First-principles data

* monoclinic hafnium oxide, C interstitial defect, net spin 1 μB at charge -3 and 0 μB at charge -4, in a metastable form at charge -3: HISS (remark: one charge is never the lowest (negative U); the same atoms are lower as another defect; an unsure charge correction; such values missed their lab check) Eem^vert (e⁻ capture, initial q = -3) 0.56 eV, vertical photoionisation energy for electron release from charge state -4 3.29 eV